La$_{2}$YLuO$_{6}$ (space group P2$_{1}$/c, No. 14), strontium replacing lanthanum (Sr$_\text{La}$), 1 in 8 by HISS → calculated widest gap near the Fermi level 6.648 eV, calculated gap between filled and empty levels 0.000 eV, net spin moment of the cell 1 μB, largest spin moment on one atom 0.235 μB
MgYPd5AsP (space group P4mm) by WC → formation energy -0.81 eV per atom
La$_{2}$Ir (space group P$\bar{3}$m1, No. 164), neutral hydrogen interstitial defect (H$_\text{i}$), 27-atom cell by SCAN+rVV10 → density of states within about 0.4 eV of the Fermi level 0.714 states/eV per atom
Mg$_{2}$LaAs$_{2}$, (10$\bar{1}$1) thin film, about 10 Å thick (on the ordered crystal's own axes), with Sb for the outermost As by PBEsol → work function 4.52 eV
LuFeNO (space group P4/mmm, No. 123) by r2SCAN → density of states within about 0.2 eV of the Fermi level 0.437 states/eV per atom, mean Fermi velocity 2.010 10⁵ m/s, spin polarisation near the Fermi level -99.45 %, largest spin moment on one atom 3.588 μB
Sc$_{5}$Cu$_{4}$Al, (101) thin film, about 13 Å thick ({510} on the underlying cubic axes), with Ag for the outermost Cu by PBEsol → net magnetic moment 0.01 μB per atom
Nb$_{3}$Mn$_{8}$Si (space group P3m1, No. 156), neutral manganese-site vacancy (V$_\text{Mn}$) (next to 6 Mn), 36-atom cell, from the pure elements by MACE-MPA-0 (machine-learned potential) → formation energy 1.78 eV
CuAsO2 (space group C2) by HLE16 → mean electron effective mass 1.68 electron masses
wurtzite MgSe (space group P6$_{3}$mc, No. 186), silicon replacing selenium (Si$_\text{Se}$), 1 in 36 by vdW-DF-C09 (remark: doubtful: it includes the strain energy of another functional's geometry) → substitution energy 5.43 eV
In$_{5}$NP$_{4}$ (space group R3m, No. 160), (11$\bar{2}$0) slab, 4.0 Å film by r2SCAN → surface energy 0.50 J/m²
VWSn (space group I4/mmm, No. 139), (101) slab, 6.2 Å film by AM05 → work function 3.38 eV
FeCo2 (space group C2/m), (110) surface, 3.4 Å film by PET-OMat-S (machine-learned potential) → surface energy 2.44 J/m²
Mg3ZrCu4 (space group R-3m), (10-10) surface, 3.8 Å film by HSE06 → calculated band gap 0.00 eV
Sn5HgSe6 (space group C2/m), (010) surface, 12.5 Å film by LDA (remark: doubtful: it includes the strain energy of another functional's geometry) → surface energy 0.54 J/m²
FeIrMnAl (space group F$\bar{4}$3m, No. 216) by LDA (remark: doubtful) → magnetocrystalline anisotropy (positive for an easy axis) 0.000 meV/atom, magnetocrystalline anisotropy per volume (positive for an easy axis) 0.000 MJ/m³, orbital moment of the most magnetic element -0.043 μB
Hf$_{3}$Zr$_{2}$Mn (space group Cmmm, No. 65), (100) slab, 4.9 Å film by r2SCAN → density of states within about 0.2 eV of the Fermi level 1.200 states/eV per atom